Task: estimate the r2SCAN result for B2 Cr2 Fe1 (Immm).
Answer: mean Bader charge (Cr) 0.88 e, mean Bader charge (Fe) -0.10 e and mean Bader charge (B) -0.83 e

Task: estimate the r2SCAN result for As1 Be1 K1 (Pnma).
Answer: mean Bader charge (K) 0.79 e, mean Bader charge (Be) 1.56 e and mean Bader charge (As) -2.35 e

Q: What does r²SCAN+U+rVV10 give for Br6 Rb1 V2 (C2/m)?
A: The mean Bader charge (Rb) is 0.87 e, the mean Bader charge (V) is 1.51 e and the mean Bader charge (Br) is -0.65 e.

Q: What does r²SCAN+rVV10 give for TbNpPo4 (Imm2)?
A: The mean Bader charge (Tb) is 1.64 e, the mean Bader charge (Np) is 1.50 e and the mean Bader charge (Po) is -0.79 e.

Q: What does r²SCAN+U give for Br8 Ga2 Pb1 U1 (P2/m)?
A: The mean Bader charge (Pb) is 1.23 e, the mean Bader charge (Ga) is 0.71 e, the mean Bader charge (U) is 2.24 e and the mean Bader charge (Br) is -0.61 e.

Q: What does r2SCAN give for Nd1 Pd1 Sn1 (P6̄2m)?
A: The mean Bader charge (Nd) is 1.50 e, the mean Bader charge (Pd) is -1.18 e and the mean Bader charge (Sn) is -0.32 e.

Task: estimate the r2SCAN result for La1 Pd3 Se4 (Pm3̄n).
Answer: mean Bader charge (La) 1.85 e, mean Bader charge (Pd) 0.15 e and mean Bader charge (Se) -0.57 e

Q: What does r2SCAN give for Ga2 Rh1 Y6 (P6̄2m)?
A: The mean Bader charge (Y) is 1.35 e, the mean Bader charge (Rh) is -3.27 e and the mean Bader charge (Ga) is -2.41 e.

Task: estimate the r²SCAN+rVV10 result for Cs2 Ni2 Pt1 Se4 (Fmmm).
Answer: mean Bader charge (Cs) 0.78 e, mean Bader charge (Ni) 0.36 e, mean Bader charge (Pt) -0.14 e and mean Bader charge (Se) -0.54 e

Task: estimate the r2SCAN result for Pd2CuIn3 (P4/mmm).
Answer: mean Bader charge (Pd) -0.62 e, mean Bader charge (Cu) -0.19 e and mean Bader charge (In) 0.48 e

Q: What does r2SCAN give for LaHo3S6 (P21/m)?
A: The mean Bader charge (La) is 1.93 e, the mean Bader charge (Ho) is 1.98 e and the mean Bader charge (S) is -1.31 e.

Q: What does r²SCAN+U give for Ag1 Co3 F12 Tl2 (R3̄m)?
A: The mean Bader charge (Tl) is 0.93 e, the mean Bader charge (Ag) is 0.86 e, the mean Bader charge (Co) is 1.99 e and the mean Bader charge (F) is -0.72 e.

Task: estimate the r2SCAN result for Pd2Ag2Au7 (Immm).
Answer: mean Bader charge (Pd) 0.03 e, mean Bader charge (Ag) 0.30 e and mean Bader charge (Au) -0.10 e

Task: estimate the r2SCAN result for EuPd2Sn2 (P4/nmm).
Answer: mean Bader charge (Eu) 1.40 e, mean Bader charge (Pd) -0.89 e and mean Bader charge (Sn) 0.18 e

Q: What does r²SCAN+rVV10 give for K1 Pu1 Te3 Zn1 (Cmcm)?
A: The mean Bader charge (K) is 0.82 e, the mean Bader charge (Zn) is 0.51 e, the mean Bader charge (Pu) is 1.59 e and the mean Bader charge (Te) is -0.97 e.

Task: estimate the r2SCAN result for La3 Mg1 Zn4 (R3̄m).
Answer: mean Bader charge (La) 1.15 e, mean Bader charge (Mg) 1.34 e and mean Bader charge (Zn) -1.19 e